First-principles data

When MgCa2O3 (space group Immm) is calculated with LDA (remark: doubtful: it includes the strain energy of another functional's geometry), the energy of formation is -3.21 eV/atom.

We ran r2SCAN on Pd4Sr2GeAs3 (space group P-4m2) and found that its lattice constant a is 4.410 Å and its lattice constant c is 10.22 Å.

When Sn substituting for vanadium (Sn(V)) in V2NiSe6 (space group C2/m) (on 1 of 6 sublattice sites) is calculated with PET-MAD-S 1.6 (machine-learned potential) (remark: doubtful: it includes the strain energy of another functional's geometry), the substitution energy is 2.95 eV.

When Ag5Au (110) (space group P4/mmm) (8.1 Å thick) is calculated with HSE06 (remark: doubtful: it includes the strain energy of another functional's geometry), the surface energy is 0.86 J/m2.